Calculated properties

According to r²SCAN, PtSi in #12 has a d_avg (Pt site to first-shell neighbours) of 2.787 Å.